DFT results

* amorphous InGaZnO₄ cooled from the melt at 270 K/ps, O atom (bonded to 3 In and 1 Zn at 2.06 to 2.30 Å) (the lower in coupling of 2 such), melt-quench model no. 4, without defects: r2SCAN (remark: such values missed their lab check; a learned potential made the glass; the sign means little, as η is near 1) quadrupole coupling C_Q of ¹⁷O 1.85 MHz, field-gradient asymmetry η 0.98